tetragonal strontium titanate, titanium-site cobalt, charge -1, spin 2, about C1 symmetry, nucleus: Ti with 6 O at 1.87 to 2.04 Å, 3.88 Å from the atom with the most spin / HSE06 (remark: not checked against measurements; the ground state is unsure; some of the distortion may be the host's own) / quadrupole coupling constant eQV_zz/h for titanium-47 -13.8 MHz / asymmetry parameter η 0.40
amorphous indium gallium oxide with an atomic In:Ga ratio of 3:1, Ga atom (bonded to 6 O; 3.34 Å from the defect) at an O vacancy holding one H (charge +1; as H on metal; the missing O was bonded to 4 In; nearest metals In at 2.2 Å, In at 2.4 Å, In at 2.6 Å, In at 2.7 Å and Ga at 2.9 Å) / r²SCAN (remark: such values missed their lab check; a learned potential made the glass) / gallium-71 quadrupolar coupling C_Q 19.0 MHz / electric field gradient asymmetry parameter 0.35
amorphous In-Ga oxide (In:Ga = 1:5), O atom (bonded to 1 In and 2 Ga; 3.62 Å from the defect) at an O vacancy holding two H (charge 0; as two H on metals; the missing O was bonded to 3 Ga; nearest metals Ga at 2.0 Å, Ga at 2.1 Å, Ga at 2.5 Å, Ga at 3.4 Å and In at 3.5 Å) / r²SCAN (remark: such values missed their lab check; a learned potential made the glass) / nuclear quadrupole coupling constant C_Q of ¹⁷O 5.59 MHz / electric field gradient asymmetry parameter 0.06
hydroxylated wurtzite ZnO(0001), with 5.6 bridging OH per nm², ordered monolayer of the aminosilane C14H16F17NSi (O-H* + R-SiMe2(NMe2) → O-SiMe2R* + HNMe2, R = 1H,1H,2H,2H-perfluorodecyl), 2.22 molecules per nm², 2 per cell / optB88-vdW on rev-vdW-DF2 geometries (remark: not checked against measurements; the polar slab has an unscreened field) / monolayer formation energy per molecule from the uncoated substrate and the vapor (negative values favorable) -1.95 eV
breaking of the Si-Ge bond in a cluster model of SiGe, SiH(OH)₂-GeH₃, on reaction with NH₂O⁻ in the aqueous phase, 3 further explicit waters, etchant at 1 mol/L, associative path / ωB97M-V/C-PCM//B3LYP-D4 (remark: this method missed its lab check) / Gibbs free energy change from the separated reactants to the product complex at 25 °C -108.1 kJ mol⁻¹
α-Al₂O₃(0001) surface without adsorbates, band of the Hf-Cl stretch of Cl bonded to Hf (mixed with the motion of the slab's own bonds; 2 modes per cell) at the reacting site after the step HfCl4 → HfCl3* + Cl*, 1.4 nm² cell / rev-vdW-DF2 (remark: other bonds also changed, which the equation doesn't show; the product may have lower forms) / d_avg of the bonds involved in the stretching mode 2.327 angstrom
amorphous indium zinc oxide with an atomic In:Zn ratio of 2:1, O atom (bonded to 2 In and 1 Zn at 1.94 to 2.15 Å), defect-free, quenched sample 3 / LAK on r²SCAN geometries (remark: such values missed their lab check; a learned potential made the glass) / nuclear quadrupole coupling constant C_Q of ¹⁷O 3.74 MHz
baddeleyite (zirconia), zirconium-site manganese, net spin 4 μB at charge +1 and 3 μB at charge 0 / DD-r²SCAN (remark: the spin is unsure; such values missed their lab check) / vertical transition energy for radiative electron capture, initial charge state +1 3.71 eV
amorphous gallium zinc oxide with an atomic Ga:Zn ratio of 5:1, O atom (of a hydroxyl; neighbours Ga at 1.90 Å (which has 4 O), Ga at 2.04 Å (5 O); H at 0.982 Å; 0.98 Å from the defect) at interstitial H (charge +1; as a hydroxyl; nearest metals Ga at 2.3 Å, Ga at 2.4 Å, Ga at 2.6 Å, Zn at 2.6 Å and Ga at 3.1 Å) / r²SCAN with half a core hole (remark: such values missed their lab check; a learned potential made the glass) / O K-edge XAS onset shift vs. the same atom in the defect-free structure 1.60 eV / O K-edge NEXAFS centroid shift referenced to the same atom without the defect 1.17 eV
zinc-blende ZnSe, complex of zinc-site lithium and zinc-site aluminum, charge 0, Cs symmetry, atom: the defect's Al, with 4 Se as neighbours / r²SCAN / largest principal self-force constant with all other atoms frozen 11.5 eV/Å² / intermediate principal value of the onsite force-constant tensor Φ_ii (all other atoms clamped) 10.0 eV/Å² / minimum principal value of the onsite force-constant tensor Φ_ii (all other atoms clamped) 9.86 eV/Å²
bare Cu(100) slab, surface Cu atom (bonded to 8 Cu, and to 2 C of the adsorbate; 0.1 Å above the adsorbate-free surface's top heavy atom; one of 2 alike) beside reacted MgCp2 (split into C5H5Mg (on Cu) and C5H5 (on Cu)), coverage 0.99 per nm² / RPBE ΔSCF on r²SCAN+rVV10 geometries (remark: its lab check passed, but had no case like this; other products may be lower) / Cu 2p3/2 binding energy (referenced to the Fermi level, calibrated to one measured line) 932.65 eV / Cu 2p3/2 binding energy shift relative to the substrate peak -0.16 eV
wurtzite ZnO alloyed with Cd at 8.33% of the cation sites, (0001) film at +1% biaxial strain, one quasi-random Zn44Cd4O48 cell, single domain / LDA (remark: the same calculation in r2SCAN+rVV10 missed its lab check) / clamped-film piezoelectric coefficient d33,f along the film normal 7.30 pm/V
4H-silicon carbide, complex of a hydrogen interstitial and carbon-site oxygen, on the hexagonal site of C, net spin 0 μB at charge +3 and 1 μB at charge +2 / HSE06 (remark: one charge is never the lowest (negative U); the pair isn't bound at some charges; one vibration describes it poorly; such values missed their lab check) / Huang–Rhys factor in charge state +3, starting from the geometry of charge state +2 17 / effective phonon energy ħΩ in charge state +3, along the +3/+2 configuration coordinate 52 meV / Huang–Rhys factor in charge state +2, starting from the geometry of charge state +3 13 / effective phonon energy ħΩ in charge state +2, along the +3/+2 configuration coordinate 48 meV / luminescence band width at 0 K for capture of a hole by the defect with charge +2 0.34 eV
vacant oxygen site near the boundary between the Al₂O₃ overlayer and gallium-terminated GaAs(001), 1.3 Å into the amorphous Al2O3 from interface 2, the lower cation-terminated (001) face of GaAs against Al2O3, at a site bonded to 2 Al + 1 Ga / HSE06 (remark: one site in one model; this method missed its lab check) / E_T,vert(+1→0) − E_V(GaAs) 1.46 eV / reorganization energy in the final charge state, q = +1 → 0 0.73 eV / E_T,vert(0→+1) − E_V(GaAs) -0.08 eV / reorganization energy in the final charge state, q = 0 → +1 0.81 eV / mass-weighted structural difference between the equilibrium geometries in charge states +1 and 0 5.7 amu^½ Å
hexagonal La2O3 (P-3m1), F on O's site next to a vacancy of La, charge -3, spin 1/2, on the O site with 4 La at a mean 2.39 Å, about Cs symmetry, nucleus: F with 3 La at 2.48 to 2.49 Å, part of the defect, 2.48 Å from the atom with the most spin / r²SCAN on HSE06 geometries / Voronoi spin population of the atom 0.059 electrons
BBr₃ + SiCl₄ → BBr₂Cl + SiBrCl₃ (gas-phase ligand exchange) / transition-state theory with Eckart tunneling on r²SCAN-D4//ωB97X-D3(BJ) (remark: not checked against measurements) / log10 rate constant (cm3 molecule-1 s-1, 100 °C, high-P limit) -34.0 / log10 rate constant (cm3 molecule-1 s-1, 200 °C, high-P limit) -29.9 / log10 rate constant (cm3 molecule-1 s-1, 300 °C, high-P limit) -27.3 / log10 rate constant (cm3 molecule-1 s-1, 400 °C, high-P limit) -25.4
zircon-type hafnium silicate, complex of oxygen-site nitrogen and oxygen-site fluorine, charge -1, spin 1/2, about Cs symmetry, nucleus: Si with 4 O at 1.64 to 1.68 Å and 1 Si at 2.64 Å, 2.64 Å from the atom with the most spin / r²SCAN on HSE06 geometries (remark: this charge is never the stable one; the isotropic part lacks core polarization) / isotropic ²⁹Si hyperfine parameter A_iso -40.4 MHz / axial component b of the ²⁹Si hyperfine tensor (A∥ = a + 2b) -11.6 MHz
H/Si₀.₅Ge₀.₅(100)-(2×1) at a coverage of one H on each dimer atom, etch step (*Ge)(*Si)(*SiH)GeH + H2O(g) → (*Si)(*SiH)GeH(OH) + *GeH (H2O breaking the Ge-Ge back bond), at the Ge that starts bonded to H at 1.54, Si at 2.40, Si at 2.46 and Ge at 2.44 Å, whose 2.44 Å bond breaks, 1.22 nm² cell / r²SCAN+rVV10 (remark: one random arrangement of the alloy) / zero-point contribution to the activation barrier measured from the adsorbed reactant -0.11 eV / change in zero-point energy from the separated reactants to the transition state -0.05 eV / ZPE correction to the reactant adsorption energy 0.05 eV / zero-point energy correction to the reaction energy relative to the separated reactants -0.01 eV
hydroxylated m-HfO₂(-111) slab carrying 2.3 terminal OH and 2.3 bridging OH groups per square nanometre, reaction O-H* + BBr3 → O-BBr2* + HBr (first ligand exchange), 1.31 nm² cell / HSE06-D3(BJ)//r²SCAN+rVV10 (remark: the saddle covers only a later part of the step) / calculated transition-state bandgap of the thin slab with surface states included 4.97 eV
initially bare Ag(100), after adsorbing 3.0 F per nm², 1.33 nm² cell / rev-vdW-DF2//r²SCAN+rVV10 (remark: r2SCAN+rVV10 missed its lab check on level shifts) / φ 5.26 eV / work function change upon surface modification 0.74 eV
aqueous cleavage of the Si-H bond of Si(OH)-H on an edge of a ten-atom cage cut from silicon and capped with H, as on a (100) face (a cluster model of silicon) by OH⁻ with N(CH3)4⁺, 3 further explicit waters, etchant at 1 mol/L, its parts already together, associative path / r²SCAN-D4/SMD//B3LYP-D4 (remark: this method missed its lab check) / ΔG(separated reactants → reactant complex) at 25 °C -25.5 kJ mol⁻¹ / Gibbs energy of activation Δ‡G for TS1 measured from the isolated reactants (formation of the Si-O bond, 25 °C) 25.0 kJ mol⁻¹ / Gibbs energy of the addition intermediate at 25 °C measured from the isolated reactants -0.3 kJ mol⁻¹ / Gibbs energy change from the separated reactants to transition state 2 (Si–H bond scission accompanied by hydrogen transfer) at 25 °C 32.1 kJ mol⁻¹ / Gibbs free energy change from the separated reactants to the product complex at 25 °C -100.2 kJ mol⁻¹
α-cristobalite SiO2(101) with 4.9 single silanols per nm², reaction O-Ru(C5H5)* + H2O → O-Ru(OH)* + CpH (co-reactant's ligand exchange; following O-H* + RuCp2 → O-Ru(C5H5)* + CpH; the grafted Ru is bonded to one O and one OH of the surface), 1.63 nm² cell / ωB97M-V//r²SCAN+rVV10 (remark: r2SCAN+rVV10 missed its lab check on barriers; a lower path may exist; a spin crossing wasn't calculated; the product has a lower form) / reverse barrier relative to an intermediate state 0.56 eV
amorphous indium gallium oxide with an atomic In:Ga ratio of 2:1, O atom (neighbours Ga at 1.93 Å (which has 5 O), In at 2.11 Å (6 O), In at 2.18 Å (5 O); 1.87 Å from the defect) at an O vacancy (charge +2; the missing O was bonded to 3 In and 1 Ga; nearest metals Ga at 2.1 Å, In at 2.2 Å, In at 2.6 Å, In at 2.6 Å and Ga at 3.3 Å), 1 eV broadening, energy scale calibrated to ZnO's measured peak / r²SCAN with a full core hole (remark: not checked against measurements; a learned potential made the glass) / O K-edge absorption cross section at the 1st of 3 peaks 1.08 Mb / σ_peak (O K-edge, 2nd of 3 peaks) 0.71 Mb / O K-edge XANES peak cross-section (peak 3 of 3) 0.42 Mb
single Cr adatom on monolayer MoTe₂ / r²SCAN+rVV10 / shortest interatomic distance to Te at the top of the lowest hopping barrier 2.81 angstrom / perpendicular height at the transition state for the most favourable hop, referenced to the clean surface's highest atom 2.16 angstrom / QTAIM (Bader) charge at the saddle point of the lowest-barrier hop 0.38 e / Hirshfeld spin moment (absolute value) of the diffusing adatom at the top of the lowest hopping barrier 5.10 μB